Compound, Symmetry, Method, Result
Ti10Ge6C, "P-31m, no. 162", r2SCAN, states at the Fermi level 0.51 per eV per atom
YFe6Ge6, "Cmcm, no. 63", r2SCAN, "electrons per atom (filled shells, Ge 4p) 3.0; band centre from the Fermi level (filled shells, Ge 4p) -4.09 eV"
Pd6Cu5Ge, Immm, r2SCAN, states at the Fermi level 0.23 per eV per atom
Pb8O5(AsO4)2, "C2/m, no. 12", r2SCAN, mean electron effective mass 0.36 electron masses
K3Ru2O6, R3, r2SCAN, electron mass (along c) 24 m_e
Pd5PtBi2, "Pbam, no. 55", r2SCAN, resistivity times mean free path along worst axis 14.8 ×10⁻¹⁶ Ω m²
C9H20Cl4N4O2Si, "P21, no. 4", r²SCAN+rVV10, nearest neighbours (H–Cl) 2.37 Å
Co2CrGa, "P4/mmm, no. 123", r2SCAN, mean Bader basin volume (Co) 12.2 Å³; mean Bader basin volume (Cr) 9.9 Å³; mean Bader basin volume (Ga) 11.8 Å³
Sr2GeP2, P21/c, r²SCAN+rVV10, elastic constant (C44) 29.2 GPa; elastic constant (C55) 28.3 GPa; elastic constant (C66) 34.8 GPa; elastic constant (C15) 6.9 GPa; elastic constant (C25) -11.2 GPa; elastic constant (C35) 10.5 GPa
chromium(II) bromide, "C2/m, no. 12", HSE06, calculated band gap 3.17 eV
SrAg3Mn4O12, "Im-3, no. 204", r²SCAN+U, unscreened plasma energy of free electrons 2.94 eV; sunlight absorbed by an opaque piece 65 %; daylight through a 10 nm film 55 %; mean interband ε2 from 800 to 2500 nm 10
Pd6Cu2Ga, "Fmmm, no. 69", r2SCAN, elastic constant (C44) 94.3 GPa; elastic constant (C55) 50.8 GPa; elastic constant (C66) 92.0 GPa
Mn6CoPt, "P4/mmm, no. 123", r2SCAN, nearest neighbours (Mn–Co) 2.58 Å; nearest neighbours (Mn–Mn) 2.58 Å; nearest neighbours (Mn–Pt) 2.70 Å
Li2Hg2In, "P4/mbm, no. 127", r2SCAN, "electrons per atom (filled shells, Hg 5d) 9.9; band centre from the Fermi level (filled shells, Hg 5d) -7.79 eV; electrons per atom (filled shells, In 5s) 1.5; band centre from the Fermi level (filled shells, In 5s) -5.15 eV; electrons per atom (filled shells, In 5p) 2.7; band centre from the Fermi level (filled shells, In 5p) -2.65 eV"
C7H4ClFO, P21/c, r²SCAN+rVV10, nearest neighbours (C–H) 1.08 Å; nearest neighbours (C–O) 1.19 Å; nearest neighbours (C–F) 1.35 Å; nearest neighbours (C–C) 1.38 Å; nearest neighbours (C–Cl) 1.81 Å
SrPuCl6, "R-3, no. 148", r²SCAN+U, formation energy -2.32 eV per atom
Ba2CaAlSi2, "Ibam, no. 72", r2SCAN, states at the Fermi level 0.47 per eV per atom
boron diselenide, "P21/c, no. 14", r²SCAN+rVV10, nearest neighbours (B–Se) 1.92 Å
Sc4Mg5Ag2, "P2/m, no. 10", r2SCAN, reflectance (450 nm) 55 %; reflectance (550 nm) 60 %; reflectance (633 nm) 62 %; reflectance (650 nm) 63 %
Ag3SbS4, Pmn21, HSE06, calculated least direct gap 1.19 eV; calculated band gap with spin-orbit coupling 1.18 eV; calculated least direct gap with spin-orbit coupling 1.18 eV
BaTiNb2O8, "C2/m, no. 12", r²SCAN shifted to the HSE06 gap, refractive index at long wavelengths 1.94; electronic permittivity 3.77; refractive index at 589 nm 1.99; birefringence at long wavelengths 0.041; birefringence at 589 nm 0.039; Abbe number 28
Li4Cr3V3O12, "P-1, no. 2", r²SCAN+U, magnetisation 0.055 T
Zr3Ni4Ge2Si2, "Immm, no. 71", r2SCAN, "electrons per atom (filled shells, Ge 4p) 3.1; band centre from the Fermi level (filled shells, Ge 4p) -3.66 eV; electrons per atom (filled shells, Si 3p) 3.2; band centre from the Fermi level (filled shells, Si 3p) -4.15 eV"
Ba2Mg2Zn15, "R-3m, no. 166", r2SCAN, electrons outside the atoms per formula unit 0.08